Simulation summary

With hybrid DFT (HSE06), we obtain for the hafnium–magnesium complex (Hf_Zr–Mg_Zr) in monoclinic zirconia (charge -1, spin 1/2, about C1 symmetry, nucleus: Zr with 7 O at 2.05 to 2.26 Å, 4.73 Å from the atom with the most spin) (remark: this charge is never the stable one; the isotropic part is numerically unsure by about 3 MHz; the isotropic part lacks core polarization) an isotropic ⁹¹Zr hyperfine coupling a of -1.19 MHz.